{"compound": "CuBr2", "space_group": "C2/m, No. 12", "method": "r2SCAN+rVV10", "effective electron mass at 30° to the a* axis [m_0]": 1.3, "b-axis electron effective mass [m_0]": 3.8}
{"compound": "MnH2P4O12", "space_group": "P21/c, No. 14", "method": "r2SCAN+U", "electron effective mass at 4° from the normal to the ab plane [m_0]": 0.51, "electron effective mass at 4° from the a axis [m_0]": 0.54, "b-axis electron effective mass [m_0]": 0.55}